Computed values

Q: What does PBEsol+SOC give for Lu substituting for V in AlB2-type VB2 (space group P6/mmm) (1 in 8)?
A: The density of states within about 0.4 eV of the Fermi level is 0.378 states/eV per atom.